DFT results

Task: estimate the r2SCAN + Landauer transport result for Sc at the Σ7 (21-30)[0001] STGB of Ru (hcp) (Ru-site substitution, solute areal density 3.28 nm⁻²) (remark: this method missed its lab check on pure metals' clean boundaries; may not be converged).
Answer: RA_doped − RA_clean 0.245 fΩ m², specific resistance (resistance × area) 0.821 fΩ m², electron reflection coefficient R (mean) 54.6 % and area-normalised Landauer conductance, G/A 0.6651 ×10¹⁵ S/m²

Q: What does PBEsol + Landauer transport give for Al segregated to the Σ3 (111)[1-10] symmetric tilt GB in body-centred cubic Mo (Mo-site substitution, solute areal density 2.91 nm⁻²) (remark: the same calculation in r2SCAN missed its lab check on pure metals' clean boundaries; may not be converged)?
A: The RA_doped − RA_clean is 0.108 fΩ m², the specific resistance (resistance × area) is 0.881 fΩ m², the electron reflection coefficient R (mean) is 52.4 % and the area-normalised Landauer conductance, G/A is 0.5953 ×10¹⁵ S/m².

Task: estimate the LAK + Landauer transport result for the interstitially F-doped (131) twin boundary of C54-TiSi2 (solute coverage 2.74 nm⁻², axes a < b < c) (remark: the same calculation in r2SCAN missed its lab check on pure metals' clean boundaries; may not be converged).
Answer: RA_doped − RA_clean -0.010 fΩ m², specific resistance (resistance × area) 1.90 fΩ m², electron reflection coefficient R (mean) 54.4 % and area-normalised Landauer conductance, G/A 0.2867 ×10¹⁵ S/m²

Task: estimate the r2SCAN + Landauer transport result for Si at the Σ5 [001] symmetric tilt grain boundary with (210) boundary plane in fcc Cu (Cu-site substitution, solute areal density 1.17 nm⁻²) (remark: this method missed its lab check on pure metals' clean boundaries; may not be converged).
Answer: RA_doped − RA_clean 0.048 fΩ m², specific resistance (resistance × area) 0.189 fΩ m², electron reflection coefficient R (mean) 18.0 % and area-normalised Landauer conductance, G/A 0.9493 ×10¹⁵ S/m²

Q: What does PBEsol + Landauer transport give for H at the Σ9 (221)[1-10] symmetric tilt grain boundary in fcc Rh (interstitial solute, areal density 4.62 nm⁻²) (remark: the same calculation in r2SCAN missed its lab check on pure metals' clean boundaries; may not be converged)?
A: The RA_doped − RA_clean is 0.005 fΩ m², the specific resistance (resistance × area) is 0.412 fΩ m², the electron reflection coefficient R (mean) is 48.0 % and the area-normalised Landauer conductance, G/A is 1.166 ×10¹⁵ S/m².

Task: estimate the LAK + Landauer transport result for F at the asymmetric 60° grain boundary (-9 3 4)/(-5 -1 20) in C11b MoSi2 (lowest arrangement found, 3.32 solute atoms per nm²) (remark: the same calculation in r2SCAN missed its lab check on pure metals' clean boundaries; the solute changed the boundary's structure; a lower structure may exist; sensitive to the cell, as the crystal has few channels; may not be converged).
Answer: RA_doped − RA_clean 45.0 fΩ m², specific resistance (resistance × area) 71.2 fΩ m², electron reflection coefficient R (mean), (-9 3 4) side incidence 88.2 %, electron reflection coefficient R (mean), (-5 -1 20) side incidence 89.7 % and area-normalised Landauer conductance, G/A 0.01249 ×10¹⁵ S/m²

Task: estimate the PBEsol + Landauer transport result for S substituting for Al at the Σ5 (310)[001] symmetric tilt grain boundary in CsCl-type NiAl (1.29 solute atoms per nm²) (remark: the same calculation in r2SCAN missed its lab check on pure metals' clean boundaries; may not be converged).
Answer: RA_doped − RA_clean 0.237 fΩ m², specific resistance (resistance × area) 0.793 fΩ m², electron reflection coefficient R (mean) 44.4 % and area-normalised Landauer conductance, G/A 0.5596 ×10¹⁵ S/m²

Q: What does r2SCAN + Landauer transport give for the Σ3 (112) symmetric tilt grain boundary about the [1-10] axis in CsCl-type RuAl, with an interstitial O (number of solute atoms per unit GB area = 4.59 nm⁻²) (remark: this method missed its lab check on pure metals' clean boundaries)?
A: The RA_doped − RA_clean is 0.632 fΩ m², the specific resistance (resistance × area) is 1.29 fΩ m², the electron reflection coefficient R (mean) is 63.8 % and the area-normalised Landauer conductance, G/A is 0.4954 ×10¹⁵ S/m².

Q: What does LAK + Landauer transport give for interstitial N at the (111) twin boundary in MnP-type NiSi (2.63 solute atoms per nm²) (remark: the same calculation in r2SCAN missed its lab check on pure metals' clean boundaries; the functionals differ widely on the added resistance; may not be converged)?
A: The RA_doped − RA_clean is -0.18 fΩ m², the specific resistance (resistance × area) is 1.45 fΩ m², the electron reflection coefficient R (mean) is 46.8 % and the area-normalised Landauer conductance, G/A is 0.3227 ×10¹⁵ S/m².

Task: estimate the PBEsol + spin-orbit coupling + Landauer transport result for Al at the Σ3 (111)[1-10] symmetric tilt grain boundary (coherent twin) in fcc Ir (substituting for Ir, 3.12 solute atoms per nm²) (remark: the same calculation in r2SCAN missed its lab check on pure metals' clean boundaries; may not be converged).
Answer: RA_doped − RA_clean 0.278 fΩ m², specific resistance (resistance × area) 0.416 fΩ m², electron reflection coefficient R (mean) 43.0 % and area-normalised Landauer conductance, G/A 1.035 ×10¹⁵ S/m²

Task: estimate the r2SCAN + Landauer transport result for Mg substituting for Al at the (101)[010] symmetric tilt grain boundary in θ-CuAl2 (number of solute atoms per unit GB area = 4.34 nm⁻²) (remark: this method missed its lab check on pure metals' clean boundaries; a lower structure of the clean boundary exists; may not be converged).
Answer: RA_doped − RA_clean 0.168 fΩ m², specific resistance (resistance × area) 0.837 fΩ m², electron reflection coefficient R (mean) 45.0 % and area-normalised Landauer conductance, G/A 0.5375 ×10¹⁵ S/m²